Task: estimate the PBEsol + defect scattering theory result for silicon-site phosphorus in Si1 Ti1 (Pnma, no. 62) (remark: not checked against measurements; only the initial slope, as a whole at.% may add far less; may not be converged with the cell's size).
Answer: isotropic average of the dilute-limit defect resistivity per at.% 3.98 μΩ cm per at.%

Q: What does HSE06 on r2SCAN geometries give for an O atom (bonded to 2 In and 2 Zn; 3.33 Å from the defect) at an O vacancy (charge 0; the missing O was bonded to 3 In and 1 Zn; nearest metals Zn at 1.7 Å, In at 1.8 Å, In at 2.2 Å, In at 2.6 Å and Zn at 3.5 Å) in In-Ga-Zn oxide (amorphous, 2:1:1 metal atomic ratio) (remark: such values missed their lab check; a learned potential made the glass)?
A: The ¹⁷O quadrupolar coupling constant C_Q is -2.55 MHz.

Q: What does RPA on r2SCAN's orbitals give for an extra Na atom in amorphous La2Si2O7 (charge +1, mean over cells) (remark: not checked against measurements; a learned potential made the glass; from 1 of 2 cells)?
A: The r2SCAN-referenced change in the barrier to diffuse 10 Å away from the lowest site is 0.07 eV.

Q: What does scalar-relativistic Hartree-Fock give for an isolated system of one neutral argon atom and one neutral bismuth atom (lowest-energy state found, with respect to the isolated atoms) (remark: not checked against measurements)?
A: The interaction energy at a separation of 0.7 Å is 736.0 eV, the interaction energy at a separation of 0.8 Å is 455.5 eV and the interaction energy at a separation of 0.9 Å is 294.6 eV.

Q: What does r2SCAN+rVV10 give for an O atom (bonded to C, and to Ir of the surface) of intact adsorbed EtCOOH on bare Ir(111) surface (θ = 0.98 nm⁻²)?
A: The r(O-C) is 1.24 Å, the O–Ir bond length to the surface is 2.13 Å and the height along the surface normal, measured from the adsorbate-free slab's topmost heavy atom is 2.2 Å.

Q: What does ωB97M-V//PBE0-D3(BJ) give for the gas-phase reaction Ir(allyl)(C2H4)2 + NH3 → Ir(NH2)(C2H4)2 + propene (remark: not checked against measurements)?
A: The ΔH_rxn at 298 K is 110.6 kJ/mol, the ΔG (298 K, 1 bar) is 97 kJ/mol, the ΔG (500 K, 1 bar) is 89 kJ/mol and the ΔG (700 K, 1 bar) is 81 kJ/mol.

Q: What does LAK on r2SCAN geometries give for an In atom (with a share of the trapped electrons; neighbours O at 2.15, 2.21, 2.24 and 2.62 Å; nearest metal Zn at 2.62 Å; 3.01 Å from the defect) at interstitial H (charge -1; as a hydroxyl; nearest metals Zn at 2.3 Å, Zn at 2.6 Å, Zn at 2.6 Å, Zn at 2.6 Å and Zn at 2.7 Å) in a-In-Zn-O (cation ratio In:Zn = 1:2) (remark: such values missed their lab check, which had only other elements; a learned potential made the glass; it may ionize in a larger cell; metals trap two of the electrons, and in HSE06 such forms are almost never as stable as charge +1)?
A: The C_Q(¹¹⁵In) is -252 MHz and the electric-field-gradient (EFG) asymmetry η is 0.57.

Task: estimate the PBE0-D3(BJ) result for gaseous Mo(NtBu)2(StBu)2.
Answer: Mo-N bond length (central atom to ligand) 1.728 Å, Mo-S bond length (central atom to ligand) 2.333 Å, partial charge on the central Mo from IAO population analysis 1.13 e and q(Mo) of the central atom from Bader analysis 2.03 e